Computed values

crystal	symmetry	case	functional	result
orthorhombic scandium hafnium selenide (Sc2HfSe4)	Cmmm, #65	wavelength: 633, thickness: 200	DFT-PBEsol	lowest plasma energy ħω_p over all polarisations 3.76 eV; reflectance at 633 nm 26 %; plasmonic quality factor −ε1/ε2 at 633 nm 0.00; CIE L* 62; a* (CIE 1976 L*a*b*) -4; CIELAB b* -4
trigonal barium thorium sulfide (Ba2ThS3)	P-3m1, #164	wavelength: 633, thickness: 200	DFT-PBEsol	lowest plasma energy ħω_p over all polarisations 1.68 eV; middle principal plasma frequency normalised by the highest 1; optical transmission window width above the lowest-energy plasmon 0.00 eV; reflectance at 633 nm 11 %; plasmonic quality factor −ε1/ε2 at 633 nm 0.00; CIE L* 49
half-Heusler LiAuSb	-	wavelength: 633, thickness: 10	DFT-PBEsol	lowest plasma energy ħω_p over all polarisations 6.28 eV; optical transmission window width above the lowest-energy plasmon 0.00 eV; reflectance at 633 nm 68 %; plasmonic quality factor −ε1/ε2 at 633 nm 1.59; CIE L* 69; a* (CIE 1976 L*a*b*) 27
LiIrSn2	Fm-3m	wavelength: 633, thickness: 10	DFT-PBEsol	lowest plasma energy ħω_p over all polarisations 5.08 eV; reflectance at 633 nm 44 %; plasmonic quality factor −ε1/ε2 at 633 nm 0.00; CIE L* 75; a* (CIE 1976 L*a*b*) -3; CIELAB b* -4
hexagonal Ca-Mg-Pd compound CaMgPd	P-62m, #189	wavelength: 633, thickness: 10	DFT-r2SCAN	lowest plasma energy ħω_p over all polarisations 4.17 eV; reflectance at 633 nm 76 %; plasmonic quality factor −ε1/ε2 at 633 nm 1.63; CIE L* 87; a* (CIE 1976 L*a*b*) -2; CIELAB b* 14
tetragonal Ba-Cd-In compound BaCd2In2	I4/mmm, #139	wavelength: 300, thickness: 10	DFT-PBEsol	lowest plasma energy ħω_p over all polarisations 4.59 eV; reflectance at 300 nm 69 %; plasmonic quality factor −ε1/ε2 at 300 nm 1.34; CIE L* 79; a* (CIE 1976 L*a*b*) 2; CIELAB b* -5
monoclinic Ag4TeS7	Pm, #6	-	DFT-r2SCAN	lowest plasma energy ħω_p over all polarisations 3.89 eV; planar-surface αs 50 %; visible light transmittance of a film 200 nm thick 4 %
Mg2Ge	P63/mmc	wavelength: 633, thickness: 10	DFT-PBEsol	lowest plasma energy ħω_p over all polarisations 5.19 eV; reflectance at 633 nm 70 %; plasmonic quality factor −ε1/ε2 at 633 nm 0.35; CIE L* 86; a* (CIE 1976 L*a*b*) 3; CIELAB b* -2
orthorhombic mercury tantalum sulfide (HgTaS2)	Aem2, #39	wavelength: 1100, thickness: 10	DFT-r2SCAN	lowest plasma energy ħω_p over all polarisations 0.99 eV; middle principal plasma frequency normalised by the highest 0.57; optical transmission window width above the lowest-energy plasmon 0.00 eV; reflectance at 1100 nm 50 %; plasmonic quality factor −ε1/ε2 at 1100 nm 0.76; CIE L* 57
cubic Sr-In compound SrIn	Pm-3m, #221	wavelength: 532, thickness: 10	DFT-PBEsol	lowest plasma energy ħω_p over all polarisations 5.41 eV; reflectance at 532 nm 68 %; plasmonic quality factor −ε1/ε2 at 532 nm 0.88; CIE L* 85; a* (CIE 1976 L*a*b*) -3; CIELAB b* 0.00
hexagonal strontium platinum antimonide (SrPtSb)	P-6m2, #187	-	DFT-r2SCAN	lowest plasma energy ħω_p over all polarisations 2.85 eV; planar-surface αs 51 %; visible light transmittance of a film 200 nm thick 0.0 %
orthorhombic potassium niobium oxide (KNb3O7)	Pmmm, #47	wavelength: 633, thickness: 200	DFT-PBEsol	lowest plasma energy ħω_p over all polarisations 2.75 eV; middle principal plasma frequency normalised by the highest 0.83; optical transmission window width above the lowest-energy plasmon 1.16 eV; reflectance at 633 nm 52 %; plasmonic quality factor −ε1/ε2 at 633 nm 0.67; CIE L* 65